{"compound": "aqueous-phase reaction C4H6O6 = C4H5O6⁻ + H⁺", "system": "ligand, in any protonation state: L-tartrate", "method": "ωB97M-V/SMD//B3LYP-D4 with 12 explicit outer waters plus a DLPNO-CCSD(T) correction found without them", "remark": "the method's mean absolute error on like measurements is 1.0 log units", "pKa (25 °C)": 1.8}
{"compound": "hawleyite (CdS)", "system": "Ta_i defect, best-case growth conditions for incorporation, μ_Ta = -0.63 eV with the elemental standard state as zero", "method": "r2SCAN with HSE06 band edges", "remark": "a lower state may be missing; an unsure finite-size correction; not checked against measurements", "formation energy at the VBM for charge state +5 [eV]": -1.54, "formation energy at the VBM for charge state +4 [eV]": -1.11, "formation energy at the VBM for charge state +3 [eV]": -0.08, "defect formation energy E^f for a mid-gap Fermi level [eV]": 3.08}